Calculated properties

YCu2Si2 (space group I4/mmm) by PBEsol => phonon-limited resistivity along the most conductive direction at 300 K 8.70 μΩ·cm, maximum-to-minimum directional resistivity ratio 1.09, line resistivity at 8 nm linewidth and 300 K (square cross-section) 25.5 μΩ·cm
trigonal LiCu2 (space group P-3m1, No. 164) by PBEsol => phonon-limited resistivity along the most conductive direction at 300 K 3.18 μΩ·cm, maximum-to-minimum directional resistivity ratio 3.29, line resistivity at 8 nm linewidth and 300 K (square cross-section) 8.0 μΩ·cm
Zr2InC MAX phase by PBEsol => phonon-limited resistivity along the most conductive direction at 300 K 10.76 μΩ·cm, maximum-to-minimum directional resistivity ratio 5.08, phonon-limited electrical resistivity at 77 K from the Ziman formula 1.99 μΩ·cm, phonon-limited temperature coefficient of resistivity α (300 K) 0.39 % per K, Drude relaxation time at 300 K 23.8 fs, ħω_p (PBEsol) 3.74 eV
LaPdSiH (space group P4/nmm) by r2SCAN => phonon-limited resistivity along the most conductive direction at 300 K 27.11 μΩ·cm
Mg3N (space group P63/mmc) by PBEsol => phonon-limited resistivity along the most conductive direction at 300 K 9.92 μΩ·cm, maximum-to-minimum directional resistivity ratio 3.78, line resistivity at 8 nm linewidth and 300 K (square cross-section) 22.1 μΩ·cm
tetragonal TaSiAs (space group P4/nmm, No. 129) by PBEsol => phonon-limited resistivity along the most conductive direction at 300 K 34.33 μΩ·cm, maximum-to-minimum directional resistivity ratio 1.16, phonon-limited electrical resistivity at 77 K from the Ziman formula 5.20 μΩ·cm, phonon-limited temperature coefficient of resistivity α (300 K) 0.377 % per K, Drude relaxation time at 300 K 17.7 fs, ħω_p (PBEsol) 2.71 eV
tetragonal Ti2ReB2 (space group P4/mbm, No. 127) by r2SCAN => phonon-limited resistivity along the most conductive direction at 300 K 6.47 μΩ·cm, maximum-to-minimum directional resistivity ratio 2.94, r2SCAN electron-phonon resistivity at 77 K in the Ziman approximation 0.57 μΩ·cm, temperature coefficient of resistivity (TCR) due to electron-phonon scattering at 300 K, calculated with r2SCAN 0.468 % per K, r2SCAN Drude scattering time τ at 300 K 27.3 fs, r2SCAN plasma frequency 3.94 eV
tetragonal PtSc2N2 (space group I4/mmm, No. 139) by PBEsol => phonon-limited resistivity along the most conductive direction at 300 K 7.35 μΩ·cm, maximum-to-minimum directional resistivity ratio 4.86, phonon-limited electrical resistivity at 77 K from the Ziman formula 1.02 μΩ·cm, phonon-limited temperature coefficient of resistivity α (300 K) 0.45 % per K, Drude relaxation time at 300 K 43.8 fs, ħω_p (PBEsol) 3.34 eV